Calculations on the band of the Hf-O stretch of OH bonded to two Hf (the higher in wavenumber of 2 such; 2 modes per cell) at the reacting site after the step O-HfCl3* + H2O → O-HfCl2(OH)* + HCl (earlier: HfCl4 binds at O-H and loses Cl as HCl) on amorphous HfO2 slab bearing 6.7 OH per square nanometer of surface (1.2 nm² surface cell) with rev-vdW-DF2 (remark: such values missed their lab check in r2SCAN+rVV10; one small patch, and a learned potential made the glass; the product may have lower forms; less sure, as it couples to atoms that were held) yield an intensity-weighted average harmonic wavenumber of 511 cm⁻¹.

With LC-ωPBE, we obtain for an O vacancy in the near-interface region of SiO2 on polar-face Al0.25Ga0.75N (1.1 Å into the amorphous SiO2 from interface 2, the N face, (000-1), of Al0.25Ga0.75N against SiO2, total charge 0, reaction: Si-Si + a free H atom → Si• + H-Si, or a bridge of H) (remark: one path at one site in one model; not checked against measurements) a forward reaction barrier of 0.95 eV, an activation energy for the reverse reaction, Ea,r of 1.99 eV and an energy of the final state relative to the initial state of -1.03 eV.

Calculations on zinc at the coincidence-lattice interface between Ru(0001) and the Ta-terminated (0001) face of WC-type TaN (most open Ru site substituted (one solute per 1.01 nm²), 16:13 commensurate cells, misorientation 13.9°, TaN strains 2.2% and 2.2%) with r²SCAN (remark: not checked against measurements; an idealized interface, with no sites tried inside the TaN) yield an energy change on moving the solute from a substitutional site in bulk Ru to the segregation site of -0.42 eV.

Calculations on Mo_Ti in antiferrodistortive SrTiO3 (total magnetic moment 1 μB for q = +1 and 2 μB for q = 0) with HSE (remark: the carrier changes its orbital on the way; depends on the cell's size; may include a distortion of the host itself; from an extrapolated curve; such barriers missed their lab check, and real ones can be far lower) yield an Eb,p (classical, CC diagram, q = 0 before capture) of 1.01 eV.

With rev-vdW-DF2, we obtain for the (CH3)3CNH2 adsorbate on the Ru(0001) slab with a pre-existing adlayer of 1.9 Cp rings/nm² (supercell area of 1.59 nm²) a nearest surface Ru distance from adsorbate N of 2.26 Å, a length of the longest C-C bond within the adsorbed species of 1.54 Å and a d(C–N) in the adsorbate of 1.50 Å.

With r²SCAN with a full core hole, we obtain for a hydroxyl's O at interstitial H (charge +1) in amorphous InGaZnO_x (In/Ga/Zn molar ratio 4/2/3) (remark: such values missed their lab check; a learned potential made the glass; some sites aren't minima in HSE06; some sites include a lasting rearrangement of the glass) a standard deviation (1σ) of the O K-edge absorption centroid shift over 24 sites of 0.22 eV, a first-moment (centroid) shift ΔE of the O K-edge absorption versus the same atom in the defect-free host, mean for the 6 sites coordinated to 2 In and 1 Zn of 0.99 eV and a site-matched ΔEc of the O K edge relative to the pristine host, averaged over 4 sites bonded to 3 In of 0.91 eV.

Calculations on Ta–O bond cleavage in TaO(OH)2-OTaO(OH)2 (a cluster model of Ta2O5) by OH⁻ in aqueous solution (1 M etchant, +2 explicit H2O, hydrolytic cleavage) with LC-ωPBE-D3(BJ)/SMD//B3LYP-D4 (remark: this method missed its lab check; the change with temperature is unreliable; rough, as its top isn't a saddle; the metal has fewer neighbors than in many solids, so may react far more easily than its film; the metal may hold too few waters; ωB97M-V's barriers on metals are below measured ones; forms with a further bridge, which can be much lower, were left out) yield a log₁₀(k_TST/s⁻¹) per bond (80 °C, [etchant] = 1 M) of 5.7.

Calculations on HCHO* → CH2* + O* on Rh(111) precovered with 6.0 Cl/nm² (supercell area of 1.01 nm²) with r²SCAN+rVV10//rev-vdW-DF2 (remark: the same calculation in rev-vdW-DF2 missed its lab check on clean surfaces' barriers; the slab's lower magnetic state isn't used) yield a forward activation barrier from the adsorbed reactant of 1.38 eV, a reverse activation energy relative to the separately adsorbed products of 1.27 eV, an ETS − E(gas-phase reactant) of 0.55 eV and a ΔΔE_TS (covered − clean, each vs. gas phase) of 0.80 eV.